First-principles data

Calculations on monoclinic Li5Cd2GaGe2O10 in P21 with r²SCAN yield a modulus of elasticity in shear of 40 GPa and a Young modulus of 103 GPa.
Calculations on Mg3Se2S in P-3m1 with HSE yield a calculated band gap of 2.82 eV.
Calculations on monoclinic BiVO5 in C2/c with r2SCAN+U yield a magnetic moment of 0.00 Bohr magnetons per atom.
With r2SCAN+rVV10, we obtain for hexagonal W3MoSe8 in P-6m2 a calculated direct band gap of 1.32 eV.
Calculations on rhombohedral tin sesquioxide in R-3 with HSE yield a calculated band gap of 3.27 eV.
Calculations on tetragonal Ca13Cd4O17 in P4/mmm with r²SCAN yield a bulk modulus of 101 GPa.
Calculations on trigonal KSc35As28Te14 in P-3 with r²SCAN yield a magnetic moment of 0.00 Bohr magnetons per atom.
Calculations on cubic Th3Ir3O11 in Pn-3 with r²SCAN yield a bulk modulus of 218 GPa.
With r²SCAN, we obtain for the (1 0 2) surface of monoclinic LiCaAlN2 in P21/c a surface energy of 1.06 J m⁻².
With r²SCAN, we obtain for orthorhombic TaPd4PtAu4 in Cmmm a calculated density of 16.37 g/cm³, a decomposition energy ΔE_d (compound minus competing phases) of 0 meV per atom, an atomisation energy per atom of 4.69 eV atom⁻¹ and a D(E_F) of 0.42 per eV per atom.
Calculations on tetragonal NaThIr3Si3 in P4/nmm with r2SCAN+rVV10 yield a modulus of elasticity in shear of 57 GPa and a Young modulus of 145 GPa.
With r²SCAN, we obtain for Ca3HgO2(O2)2 in C2 a bulk modulus of 88 GPa.
Calculations on tetragonal Ti7Sn8SbF48 in P4/mmm with HSE yield a calculated band gap of 2.38 eV.
With r²SCAN, we obtain for cubic LiYCo12Ni8AlB6 in F-43m a formation energy per atom of -0.25 eV atom⁻¹.
With r2SCAN+rVV10, we obtain for tetragonal SrY2Al2O7 in I4/mmm a calculated band gap of 4.40 eV.
With r²SCAN, we obtain for orthorhombic SrPtO3 in Cmcm a modulus of elasticity in shear of 77 GPa and a Young modulus of 200 GPa.
With r²SCAN, we obtain for tetragonal Na2MgAl2SiO4(PO4)2 in I41/acd a calculated density of 3.50 g/cm³, a decomposition energy ΔE_d (compound minus competing phases) of 28 meV per atom and an atomisation energy per atom of 5.66 eV atom⁻¹.
Calculations on orthorhombic W3Ni4Pt2 in Immm with r²SCAN yield a calculated density of 16.41 g/cm³, an atomisation energy per atom of 6.13 eV atom⁻¹ and a D(E_F) of 0.58 per eV per atom.
With r2SCAN+U+V (U and V by linear response), we obtain for Li17MnN6 in Pmmm (element: Mn) a r2SCAN+U+V band gap of 0.30 eV.
With r²SCAN, we obtain for the (0 1 0) surface of orthorhombic Mn2Os3Si in Immm (slab: large) a ΔE_N* (r2SCAN) of -1.47 eV, a ΔE_O* (r2SCAN) of -0.48 eV and a r2SCAN adsorption energy of N relative to that of O of -1.00 eV.
Calculations on orthorhombic Mn2FeRh4Sb in Pmmn with r²SCAN yield a magnetic moment of 1.74 Bohr magnetons per atom.
Calculations on cubic YCu3Ga2Rh2O12 in Pn-3 with r²SCAN yield a calculated density of 6.87 g/cm³, a decomposition energy ΔE_d (compound minus competing phases) of 38 meV per atom and an atomisation energy per atom of 4.84 eV atom⁻¹.
Calculations on rhombohedral Sr3MgZnAs2Se2 in R3m with r2SCAN+rVV10 yield a modulus of elasticity in shear of 36 GPa and a Young modulus of 87 GPa.
With HSE, we obtain for monoclinic Al2CS in Pm a calculated band gap of 2.40 eV.